DFT results

formula  space group  system  method  DOS near E_F (about ±0.4 eV) [states/eV per atom]
Ni₄InSn₆  I4̄2m, no. 121  -  GGA-PBEsol  0.524
MnAl2Si  P63/mmc  -  r²SCAN  0.447
HfTiAuCu  P4mm, no. 99  Co_Cu center, 25% Co doping  HISS  0.460
Cu₃AsSe₄  Pmn2₁, no. 31  neutral Cu_As center, 32-atom supercell  r²SCAN  0.475
CaY₂Cu  P4/mmm, no. 123  -  DFT-LDA  1.311
Ti₃NbGe₈  C222, no. 21  Hf_Ti center (site 2 of 2), 1 of 6 replaced  HSE  0.246
Hf₃Si₂  P4/mbm, no. 127  Pd_Si center, 6.25% Pd doping  HSE  0.516
Pb₂CdSnTe₄  P4mm, no. 99  Bi_Te center (next to 1 Cd, 1 Pb and 4 Sn), 1 of 16 replaced  GGA-PBEsol  0.235